First-principles data

wurtzite gallium mononitride, B_Ga-Mg_Ga pair, charge 0, spin 1/2, about C1 symmetry, nucleus: Ga with 4 N at 1.88 to 1.95 Å, 1.94 Å from the atom with the most spin
functional: DD-PBE0 on HSE06 geometries
quadrupole coupling eQVzz/h of ⁶⁹Ga: -19.3 MHz
net spin on the atom (in its Voronoi cell): -0.004 electrons